At the B2GP-PLYP-D3(BJ)//ωB97X-D3(BJ) level, the gas-phase ion-pair formation e⁻ + SiMe2(NHMe) → SiMe(NHMe)⁺ + CH3⁻ + e⁻ (remark: not checked against measurements) shows a reaction threshold energy from thermochemistry at 0 K of 9.67 eV.